Crystal & Symmetry & Case & Method & Remark & Conduction band minimum below the vacuum level [eV] \\
\hline
Br2 Po2 Th1 & C2/m, #12 & (001)-oriented surface, 6.7 Å thick & HSEsol & doubtful: this k-mesh is coarse for a metal & 4.07 \\